Calculated properties

Task: estimate the r²SCAN+rVV10 result for Co3PtPd (R3m) (spins ferromagnetic).
Answer: density of states N(E) averaged over approximately EF ± 0.4 eV 0.901 states/eV per atom, spin polarisation near the Fermi level -67.30 % and maximum atom-resolved spin moment 2.098 μB

Q: What does DFT-PBEsol give for lanthanum palladium platinum silicide (La4PdPt3Si4) (Cc, No. 9)?
A: The density of states N(E) averaged over approximately EF ± 0.4 eV is 0.667 states/eV per atom and the energy relative to the C2 ordering is 0.044 meV per atom.

Task: estimate the LDA (VWN) result for TiNbAl6 intermetallic (Cmme, No. 67) (under an applied pressure of 4 GPa).
Answer: density of states N(E) averaged over approximately EF ± 0.4 eV 0.309 states/eV per atom

Q: What does DFT (LDA) give for iron silicide (Fe3Si4) (C2/m, No. 12) (non-spin-polarized)?
A: The density of states N(E) averaged over approximately EF ± 0.4 eV is 0.860 states/eV per atom.